* HfO2 (hafnium(IV) oxide) (Pca2_1), H-O pair (H_i–O_i), q = -1, 3-coordinate O site, point group C1: r²SCAN d(H···O) from the defect H to the closest acceptor it faces 1.604 angstrom, O–H bond length at the defect 0.985 angstrom, net μ_spin 0 μB
* amorphous Ga-Zn oxide (Ga:Zn = 5:1), O atom (neighbours Ga at 1.94 Å (which has 3 O), Zn at 2.01 Å (4 O), Ga at 2.03 Å (4 O), Ga at 2.05 Å (5 O); 2.3 Å from the defect) at an O vacancy (charge 0; the missing O was bonded to 3 Ga; nearest metals Ga at 1.5 Å, Ga at 1.6 Å, Ga at 2.1 Å, Ga at 3.6 Å and Ga at 3.7 Å): r²SCAN with a full core hole (remark: such values missed their lab check; a learned potential made the glass) defect-induced shift of the same atom's O K-edge onset -0.45 eV, change in oxygen K-edge X-ray absorption centroid energy from that of the same atom without the defect -0.23 eV
* α-aluminum(III) oxide, Cl-Si pair (Cl_O–Si_Al), charge +1, spin 1/2, about C1 symmetry, nucleus: O with 1 Si at 1.73 Å and 3 Al at 1.87 to 2.18 Å, 1.73 Å from the atom with the most spin: HSE06 (remark: this charge is never the stable one) ¹⁷O principal hyperfine coupling constant (smallest in magnitude) -64.0 MHz, ¹⁷O A-tensor eigenvalue of intermediate magnitude -64.5 MHz, ¹⁷O principal hyperfine coupling constant (largest in magnitude) -86.3 MHz, core spin-polarisation contribution to A_iso(¹⁷O) 4.37 MHz
* the gas-phase protolysis AlH2(CH3) + H2 → AlH3 + CH4: ωB97X-D3(BJ) Al-H distance (new bond, first product) 1.59 angstrom, Mayer bond order (MBO) of the newly formed Al–H bond in the first product 0.95, q_Al (Hirshfeld, product 1) 0.49 e, length of the new hydrogen–carbon bond in the second reaction product 1.10 angstrom, Mayer bond order (MBO) of the newly formed H–C bond in the second product 1.00